First-principles data

crystal; case; method; remark; result
a-InGaZnO (In:Ga:Zn = 3:1:2); O atom (bonded to 2 In and 2 Zn at 1.96 to 2.18 Å), non-defective cell, melt-quench realization 4; r2SCAN; "such values missed their lab check; a learned potential made the glass"; "oxygen-17 quadrupolar coupling C_Q 1.76 MHz; asymmetry parameter of the nuclear quadrupole interaction 0.86"
a-InGaZnO (In:Ga:Zn = 4:1:1); "O atom (bonded to 4 In; 2.88 Å from the defect) at an O vacancy holding one H (charge +1; as H on metal; the missing O was bonded to 3 In and 1 Zn; nearest metals Zn at 1.9 Å, In at 2.1 Å, In at 2.2 Å, In at 2.4 Å and In at 3.6 Å)"; LAK on r²SCAN geometries; "such values missed their lab check; a learned potential made the glass"; oxygen-17 quadrupolar coupling C_Q 1.29 MHz
a-InGaZnO (In:Ga:Zn = 2:1:2); "O atom (bonded to 1 In and 2 Ga; 2.79 Å from the defect) at interstitial H (charge -1; as a hydroxyl; nearest metals Zn at 2.5 Å, In at 2.6 Å, Ga at 2.6 Å, Zn at 2.6 Å and Zn at 2.7 Å)"; HSE06 on r²SCAN geometries; "such values missed their lab check; a learned potential made the glass; it may ionize in a larger cell; metals trap two of the electrons, and in HSE06 such forms are almost never as stable as charge +1"; oxygen-17 quadrupolar coupling C_Q 5.67 MHz
a-InGaZnO (In:Ga:Zn = 3:1:1); O atom (bonded to 2 In, 1 Ga and 1 Zn at 1.87 to 2.40 Å), non-defective cell, melt-quench realization 1; r2SCAN; "such values missed their lab check; a learned potential made the glass"; "oxygen-17 quadrupolar coupling C_Q -3.02 MHz; asymmetry parameter of the nuclear quadrupole interaction 0.81"